Simulation summary

compound & symmetry & functional & remark & energy relative to the composition-weighted average of HfSnGe$_2$O$_8$ and HfSnSi$_2$O$_8$ in their Cm forms [meV atom⁻¹] \\
\hline
HfSnSiGeO$_8$ & Cm & LDA & doubtful: it includes the strain energy of another functional's geometry & 4.313 \\